DFT results

Crystal, Space group, Method, Result
rhombohedral Y3Pt2, "R-3, No. 148", DFT (r2SCAN), "ħω_p 1.82 eV; root mean square (RMS) electron velocity on the Fermi surface 1.67 ×10⁵ m/s; ρ0 × λ 27.3 ×10⁻¹⁶ Ω m²; ħω_p,min 1.71 eV; highest plasma frequency ωp in any direction 2.03 eV; product of resistivity and electron mean free path along the most favourable axis 23.4 ×10⁻¹⁶ Ω m²"
MgAg2, Cmcm, DFT (r2SCAN), "ħω_p 7.93 eV; root mean square (RMS) electron velocity on the Fermi surface 12.1 ×10⁵ m/s; ρ0 × λ 9.87 ×10⁻¹⁶ Ω m²; ħω_p,min 7.53 eV; highest plasma frequency ωp in any direction 8.41 eV; product of resistivity and electron mean free path along the most favourable axis 8.86 ×10⁻¹⁶ Ω m²"
tetragonal YbNi4P2, "P4_2/mnm, No. 136", DFT (r2SCAN), "ħω_p 3.09 eV; root mean square (RMS) electron velocity on the Fermi surface 2.38 ×10⁵ m/s; ρ0 × λ 13.7 ×10⁻¹⁶ Ω m²; ħω_p,min 2.87 eV; highest plasma frequency ωp in any direction 3.49 eV; product of resistivity and electron mean free path along the most favourable axis 11.6 ×10⁻¹⁶ Ω m²"
monoclinic Zr4ZnIn, "C2/m, No. 12", DFT (r2SCAN), "ħω_p 3.31 eV; root mean square (RMS) electron velocity on the Fermi surface 3.54 ×10⁵ m/s; ρ0 × λ 17.0 ×10⁻¹⁶ Ω m²; ħω_p,min 2.45 eV; highest plasma frequency ωp in any direction 3.94 eV; product of resistivity and electron mean free path along the most favourable axis 12.5 ×10⁻¹⁶ Ω m²"
NaCl-type praseodymium bismuthide, -, r2SCAN+rVV10, ħω_p 2.26 eV; root mean square (RMS) electron velocity on the Fermi surface 7.53 ×10⁵ m/s; ρ0 × λ 73.9 ×10⁻¹⁶ Ω m²
PdPt6Zn5, Immm, DFT (r2SCAN), "ħω_p 5.40 eV; root mean square (RMS) electron velocity on the Fermi surface 6.96 ×10⁵ m/s; ρ0 × λ 12.5 ×10⁻¹⁶ Ω m²; ħω_p,min 4.87 eV; highest plasma frequency ωp in any direction 5.74 eV; product of resistivity and electron mean free path along the most favourable axis 10.7 ×10⁻¹⁶ Ω m²"
Ta2NiPd6, P42/mnm, DFT (r2SCAN), "ħω_p 3.15 eV; root mean square (RMS) electron velocity on the Fermi surface 3.42 ×10⁵ m/s; ρ0 × λ 17.7 ×10⁻¹⁶ Ω m²; ħω_p,min 3.04 eV; highest plasma frequency ωp in any direction 3.35 eV; product of resistivity and electron mean free path along the most favourable axis 15.5 ×10⁻¹⁶ Ω m²"
monoclinic CoPt3, "C2/m, No. 12", DFT (r2SCAN), "ħω_p 5.86 eV; root mean square (RMS) electron velocity on the Fermi surface 4.42 ×10⁵ m/s; ρ0 × λ 7.28 ×10⁻¹⁶ Ω m²; ħω_p,min 4.78 eV; highest plasma frequency ωp in any direction 7.08 eV; product of resistivity and electron mean free path along the most favourable axis 5.14 ×10⁻¹⁶ Ω m²"
tetragonal TiGa2, "I4_1/amd, No. 141", DFT (r2SCAN), "ħω_p 3.47 eV; root mean square (RMS) electron velocity on the Fermi surface 4.89 ×10⁵ m/s; ρ0 × λ 20.9 ×10⁻¹⁶ Ω m²; ħω_p,min 2.93 eV; highest plasma frequency ωp in any direction 3.71 eV; product of resistivity and electron mean free path along the most favourable axis 17.9 ×10⁻¹⁶ Ω m²"
rhombohedral Th2Fe17, "R-3m, No. 166", DFT (r2SCAN), "ħω_p 3.02 eV; root mean square (RMS) electron velocity on the Fermi surface 2.86 ×10⁵ m/s; ρ0 × λ 20.0 ×10⁻¹⁶ Ω m²; ħω_p,min 2.92 eV; highest plasma frequency ωp in any direction 3.07 eV; product of resistivity and electron mean free path along the most favourable axis 18.7 ×10⁻¹⁶ Ω m²"
tetragonal Ba4NbAs4, "P4_2/nmc, No. 137", r2SCAN+rVV10, "ħω_p 0.94 eV; root mean square (RMS) electron velocity on the Fermi surface 1.78 ×10⁵ m/s; ρ0 × λ 109 ×10⁻¹⁶ Ω m²; ħω_p,min 0.93 eV; highest plasma frequency ωp in any direction 0.94 eV; product of resistivity and electron mean free path along the most favourable axis 108 ×10⁻¹⁶ Ω m²"
Zr4CrBi2, I4/mcm, DFT (r2SCAN), "ħω_p 1.16 eV; root mean square (RMS) electron velocity on the Fermi surface 2.86 ×10⁵ m/s; ρ0 × λ 116 ×10⁻¹⁶ Ω m²; ħω_p,min 1.02 eV; highest plasma frequency ωp in any direction 1.39 eV; product of resistivity and electron mean free path along the most favourable axis 87.5 ×10⁻¹⁶ Ω m²"
rhombohedral Li5Tl2, "R-3m, No. 166", DFT (r2SCAN), "ħω_p 5.73 eV; root mean square (RMS) electron velocity on the Fermi surface 8.40 ×10⁵ m/s; ρ0 × λ 13.0 ×10⁻¹⁶ Ω m²; ħω_p,min 5.50 eV; highest plasma frequency ωp in any direction 5.84 eV; product of resistivity and electron mean free path along the most favourable axis 12.6 ×10⁻¹⁶ Ω m²"
hexagonal Zr3GeN2, "P6_3/mmc, No. 194", DFT (r2SCAN), "ħω_p 4.12 eV; root mean square (RMS) electron velocity on the Fermi surface 5.59 ×10⁵ m/s; ρ0 × λ 16.8 ×10⁻¹⁶ Ω m²; ħω_p,min 3.91 eV; highest plasma frequency ωp in any direction 4.22 eV; product of resistivity and electron mean free path along the most favourable axis 15.6 ×10⁻¹⁶ Ω m²"
rhombohedral Co7Pt6, "R-3m, No. 166", DFT (r2SCAN), "ħω_p 4.55 eV; root mean square (RMS) electron velocity on the Fermi surface 3.76 ×10⁵ m/s; ρ0 × λ 12.1 ×10⁻¹⁶ Ω m²; ħω_p,min 3.87 eV; highest plasma frequency ωp in any direction 4.85 eV; product of resistivity and electron mean free path along the most favourable axis 10.9 ×10⁻¹⁶ Ω m²"
Sc4BiSb2Te, P2/m, r2SCAN+rVV10, "ħω_p 3.42 eV; root mean square (RMS) electron velocity on the Fermi surface 6.18 ×10⁵ m/s; ρ0 × λ 26.2 ×10⁻¹⁶ Ω m²; ħω_p,min 3.37 eV; highest plasma frequency ωp in any direction 3.47 eV; product of resistivity and electron mean free path along the most favourable axis 25.6 ×10⁻¹⁶ Ω m²"
MgScZr2N4, Imma, DFT (r2SCAN), "ħω_p 4.78 eV; root mean square (RMS) electron velocity on the Fermi surface 8.04 ×10⁵ m/s; ρ0 × λ 17.4 ×10⁻¹⁶ Ω m²; ħω_p,min 4.49 eV; highest plasma frequency ωp in any direction 4.97 eV; product of resistivity and electron mean free path along the most favourable axis 16.4 ×10⁻¹⁶ Ω m²"
rhombohedral Zr2Ni3Si, "R-3m, No. 166", DFT (r2SCAN), "ħω_p 3.13 eV; root mean square (RMS) electron velocity on the Fermi surface 2.49 ×10⁵ m/s; ρ0 × λ 13.9 ×10⁻¹⁶ Ω m²; ħω_p,min 2.72 eV; highest plasma frequency ωp in any direction 3.32 eV; product of resistivity and electron mean free path along the most favourable axis 12.4 ×10⁻¹⁶ Ω m²"
monoclinic Ir3Zn8, "C2/m, No. 12", DFT (r2SCAN), "ħω_p 4.44 eV; root mean square (RMS) electron velocity on the Fermi surface 6.62 ×10⁵ m/s; ρ0 × λ 17.6 ×10⁻¹⁶ Ω m²; ħω_p,min 3.92 eV; highest plasma frequency ωp in any direction 5.22 eV; product of resistivity and electron mean free path along the most favourable axis 13.6 ×10⁻¹⁶ Ω m²"
PdPtIn, P21/m, DFT (r2SCAN), "ħω_p 6.32 eV; root mean square (RMS) electron velocity on the Fermi surface 8.04 ×10⁵ m/s; ρ0 × λ 10.2 ×10⁻¹⁶ Ω m²; ħω_p,min 5.87 eV; highest plasma frequency ωp in any direction 6.71 eV; product of resistivity and electron mean free path along the most favourable axis 8.82 ×10⁻¹⁶ Ω m²"
SrCa3Ir, C2/m, DFT (r2SCAN), "ħω_p 2.63 eV; root mean square (RMS) electron velocity on the Fermi surface 4.23 ×10⁵ m/s; ρ0 × λ 31.0 ×10⁻¹⁶ Ω m²; ħω_p,min 2.44 eV; highest plasma frequency ωp in any direction 2.95 eV; product of resistivity and electron mean free path along the most favourable axis 24.6 ×10⁻¹⁶ Ω m²"
Ba2Ru4Ge3As, Amm2, DFT (r2SCAN), "ħω_p 2.87 eV; root mean square (RMS) electron velocity on the Fermi surface 3.53 ×10⁵ m/s; ρ0 × λ 22.4 ×10⁻¹⁶ Ω m²; ħω_p,min 2.45 eV; highest plasma frequency ωp in any direction 3.40 eV; product of resistivity and electron mean free path along the most favourable axis 15.8 ×10⁻¹⁶ Ω m²"
La2Au5Zn3, Ibam, DFT (r2SCAN), "ħω_p 3.83 eV; root mean square (RMS) electron velocity on the Fermi surface 4.86 ×10⁵ m/s; ρ0 × λ 17.4 ×10⁻¹⁶ Ω m²; ħω_p,min 3.61 eV; highest plasma frequency ωp in any direction 4.22 eV; product of resistivity and electron mean free path along the most favourable axis 13.7 ×10⁻¹⁶ Ω m²"
tetragonal Fe4Pd15Cu, "P4/mmm, No. 123", DFT (r2SCAN), "ħω_p 5.31 eV; root mean square (RMS) electron velocity on the Fermi surface 4.96 ×10⁵ m/s; ρ0 × λ 11.8 ×10⁻¹⁶ Ω m²; ħω_p,min 5.18 eV; highest plasma frequency ωp in any direction 5.37 eV; product of resistivity and electron mean free path along the most favourable axis 10.8 ×10⁻¹⁶ Ω m²"
rhombohedral AgSn2SeS3, "R-3m, No. 166", r2SCAN+rVV10, "ħω_p 2.59 eV; root mean square (RMS) electron velocity on the Fermi surface 3.79 ×10⁵ m/s; ρ0 × λ 29.3 ×10⁻¹⁶ Ω m²; ħω_p,min 2.56 eV; highest plasma frequency ωp in any direction 2.60 eV; product of resistivity and electron mean free path along the most favourable axis 28.6 ×10⁻¹⁶ Ω m²"
tetragonal Cu6NbWTe8, "P-4m2, No. 115", r2SCAN+rVV10, "ħω_p 1.14 eV; root mean square (RMS) electron velocity on the Fermi surface 1.96 ×10⁵ m/s; ρ0 × λ 80.6 ×10⁻¹⁶ Ω m²; ħω_p,min 1.04 eV; highest plasma frequency ωp in any direction 1.34 eV; product of resistivity and electron mean free path along the most favourable axis 61.6 ×10⁻¹⁶ Ω m²"
monoclinic CaZnF5, "C2/c, No. 15", DFT (r2SCAN), "ħω_p 1.14 eV; root mean square (RMS) electron velocity on the Fermi surface 1.74 ×10⁵ m/s; ρ0 × λ 67.3 ×10⁻¹⁶ Ω m²; ħω_p,min 0.86 eV; highest plasma frequency ωp in any direction 1.41 eV; product of resistivity and electron mean free path along the most favourable axis 44.9 ×10⁻¹⁶ Ω m²"
tetragonal Hf3ZrAu2, "P4mm, No. 99", DFT (r2SCAN), "ħω_p 3.64 eV; root mean square (RMS) electron velocity on the Fermi surface 5.55 ×10⁵ m/s; ρ0 × λ 22.1 ×10⁻¹⁶ Ω m²; ħω_p,min 3.05 eV; highest plasma frequency ωp in any direction 3.91 eV; product of resistivity and electron mean free path along the most favourable axis 19.1 ×10⁻¹⁶ Ω m²"
hexagonal PrCuSi, "P6_3/mmc, No. 194", DFT (r2SCAN), "ħω_p 2.92 eV; root mean square (RMS) electron velocity on the Fermi surface 3.98 ×10⁵ m/s; ρ0 × λ 27.0 ×10⁻¹⁶ Ω m²; ħω_p,min 1.60 eV; highest plasma frequency ωp in any direction 3.39 eV; product of resistivity and electron mean free path along the most favourable axis 21.2 ×10⁻¹⁶ Ω m²"
monoclinic Sc6GeAs2Se3, "C2/m, No. 12", DFT (r2SCAN), "ħω_p 4.02 eV; root mean square (RMS) electron velocity on the Fermi surface 6.41 ×10⁵ m/s; ρ0 × λ 19.9 ×10⁻¹⁶ Ω m²; ħω_p,min 3.79 eV; highest plasma frequency ωp in any direction 4.19 eV; product of resistivity and electron mean free path along the most favourable axis 18.6 ×10⁻¹⁶ Ω m²"
triclinic CoNi4Ir, "P-1, No. 2", DFT (r2SCAN), "ħω_p 4.51 eV; root mean square (RMS) electron velocity on the Fermi surface 3.33 ×10⁵ m/s; ρ0 × λ 10.2 ×10⁻¹⁶ Ω m²; ħω_p,min 3.68 eV; highest plasma frequency ωp in any direction 5.03 eV; product of resistivity and electron mean free path along the most favourable axis 8.21 ×10⁻¹⁶ Ω m²"
orthorhombic Na2Ag2Br5, "Ima2, No. 46", r2SCAN+rVV10, "ħω_p 1.85 eV; root mean square (RMS) electron velocity on the Fermi surface 3.21 ×10⁵ m/s; ρ0 × λ 48.7 ×10⁻¹⁶ Ω m²; ħω_p,min 1.77 eV; highest plasma frequency ωp in any direction 1.91 eV; product of resistivity and electron mean free path along the most favourable axis 44.2 ×10⁻¹⁶ Ω m²"